1. Zr4CuPdAs6 in I-42m: HSE06 formation energy -0.9 eV/atom
2. Ba2Sn3O8 in C2/m, ε_biax = -1.5% in the (001) plane: rigid-ion Morse (force field) (remark: without LO-TO splitting) highest zone-center phonon 747 cm-1